{"formula": "Ag2TaNbTe5", "sg": "P3m1", "xc": "r2SCAN+rVV10", "mass density [g/cm³]": 7.95, "energy relative to competing phases [meV atom⁻¹]": 124, "cohesion energy [eV atom⁻¹]": 4.00, "density of states at the Fermi energy [per eV per atom]": 0.49}
{"formula": "Tc2MnB", "sg": "Cmcm", "case": "(011) surface", "xc": "DFT (r2SCAN)", "γ_surf [J m⁻²]": 3.1}
{"formula": "CaC2As2", "sg": "Pm, no. 6", "xc": "DFT (r2SCAN)", "density of states at the Fermi energy [per eV per atom]": 0.09}
{"formula": "Ba4CaGe", "sg": "P4/nmm", "xc": "DFT (r2SCAN)", "V/N [A^3/atom]": 50}
{"formula": "Ni7Fe10TiO24", "sg": "C2/m", "xc": "DFT (r2SCAN)", "V/N [A^3/atom]": 10}
{"formula": "Ba4Sr2Sn3Tc3O18", "sg": "P-1, no. 2", "xc": "hybrid DFT (HSE06)", "magnetic moment per atom [μ_B/atom]": 0.0}
{"formula": "ZnGeSiO5", "sg": "R3m, no. 160", "xc": "DFT (r2SCAN)", "magnetic moment per atom [μ_B/atom]": 0.0}
{"formula": "V12Cu3Ga5N4(11-20) surface", "sg": "R3, no. 146", "xc": "DFT (r2SCAN)", "γ_surf [J m⁻²]": 2.5}